MACE-MPA-0 (machine-learned potential) run on tungsten diarsenide (WAs2) (P-6m2, No. 187) finished: isotropic shear modulus μ (Hill approximation) = 36.42 GPa, Hill Young's modulus EH = 99.16 GPa, C11 = 174.9 GPa, C12 = 45.75 GPa, C13 = 105.4 GPa, C33 = 294.1 GPa
PET-OMAD-S (machine-learned potential) run on KBiSTe (R3m) finished: isotropic shear modulus μ (Hill approximation) = 17.93 GPa, Hill Young's modulus EH = 44.95 GPa, C11 = 58.39 GPa, C12 = 16.40 GPa, C13 = 19.10 GPa, C33 = 47.97 GPa
PET-MAD-S 1.6 (machine-learned potential) run on Sc6Si2TeSe3 (C2) finished: isotropic shear modulus μ (Hill approximation) = 49.59 GPa, Hill Young's modulus EH = 120.0 GPa, maximum zone-centre vibrational frequency of the computational cell = 352.8 cm-1, ΔE_mix vs. Immm Sc3SiSe2 and Immm Sc3SiTe2 = 10.82 meV/atom, Poisson's ratio (Voigt–Reuss–Hill average) = 0.210, aggregate compressional wave velocity VP = 5.514 km/s
GGA-PBEsol run on ordered KCaI0.5Br2.5 (P1, No. 1) finished: isotropic shear modulus μ (Hill approximation) = 5.18 GPa, Hill Young's modulus EH = 14.02 GPa, maximum zone-centre vibrational frequency of the computational cell = 214.2 cm-1, ΔE_mix vs. R-3 KCaBr3 and R-3 KCaI3 = 2.895 meV/atom, Poisson's ratio (Voigt–Reuss–Hill average) = 0.355, aggregate compressional wave velocity VP = 2.718 km/s